DFT results

With r2SCAN+rVV10, we obtain for a free-standing (011) film of 8 cation layers cut from polar orthorhombic (Pca21) HfO2 (polar axis c, at +3% biaxial strain, bare, faces named by its polarization as cut) (remark: not checked against measurements; the film left that phase as it relaxed, and what it became depends on the search) a surface excess stress per side of the slab, parallel to the 5.38 Å cell axis (negative if compressive) of -6.21 N/m, an excess stress per surface transverse to the 5.38 Å cell edge (positive values tensile) of 7.98 N/m and an abs. excess shear stress (per face, along the 5.38 Å cell axis) of 0.01 N/m.